## Cs3Pb4Cl12 (Im-3, #204)
r2SCAN+rVV10 results
band centre from the Fermi level (filled shells, Cl 3p): -2.12 eV

## AgMgSn2Te4 (P2/m, #10)
r2SCAN+rVV10 results
band centre from the Fermi level (filled shells, Te 5s): -11.45 eV
electrons per atom (filled shells, Te 5p): 4.6
band centre from the Fermi level (filled shells, Te 5p): -2.92 eV

## ZrTiTe4 (C2/m, #12)
r2SCAN+rVV10 results
band centre from the Fermi level (filled shells, Te 5p): -2.75 eV

## Hf2Ta2AlC3 (P63/mmc)
r²SCAN results
band centre from the Fermi level (filled shells, C 2p): -3.87 eV